Calculated properties

Formula	Symmetry	Theory	Shear modulus [GPa]	Young's modulus [GPa]	Poisson ratio	Density [g/cm³]	Hydrostatic bulk modulus [GPa]	Universal anisotropy index
C36 NbZn2	P6_3/mmc	r2SCAN	95.4	238	0.25	8.40	156	0.00
La2Ag	I4/mmm	r2SCAN	19.6	49.9	0.27	6.77	36.8	0.29
V3InC2	P6_3/mmc	r2SCAN	132	318	0.20	6.86	179	0.05
Y6Pt2Se3S	C2/m	r2SCAN	36.7	94.8	0.29	6.82	75.0	0.36